Simulation summary

Calculations on WSTe in F-43m (cell parameters taken from SnSTe) with mBEEF yield a near-Fermi-level density of states (DOS, window half-width ≈ 0.4 eV) of 0.830 states/eV per atom.
With r2SCAN, we obtain for Si4GeSn3 in Cm (-2% uniaxial strain along [100]) a lowest Γ-point phonon frequency excluding acoustic modes (imaginary reported as negative) of 61.57 cm⁻¹.
Calculations on Hf2TaTiN2 in Amm2 (cell parameters taken from Hf2ZrTiN2) with HSE06 yield a near-Fermi-level density of states (DOS, window half-width ≈ 0.2 eV) of 0.327 states/eV per atom.
With PBEsol, we obtain for CaLaIr in I4mm (cell parameters taken from CaLaNi) an isotropically averaged Drude plasma energy of 2.733 eV, an intraband plasma energy for polarisation parallel to the basal plane of 3.220 eV, a mean ρ0 × λ over crystal directions of 29.54 10⁻¹⁶ Ω m² and a resistivity–mean free path product in the basal plane of 22.59 10⁻¹⁶ Ω m².
With LAK, we obtain for GaAl5N4P2 in P3m1 (remark: doubtful: it includes the strain energy of another functional's geometry) a formation enthalpy of -0.9 eV per atom.
Calculations on SrAg2PbCl6 in R-3 (at 4.5 GPa) with SCAN+rVV10 yield a mean atomic volume of 24 Å^3/atom.
Calculations on PdCu2 in P-3m1 with HSE06 (remark: without LO-TO splitting) yield a highest Γ-point phonon frequency of 223 cm⁻¹.
Calculations on CuInPd in P21/m with HSEsol yield a near-Fermi-level density of states (DOS, window half-width ≈ 0.2 eV) of 0.203 states/eV per atom.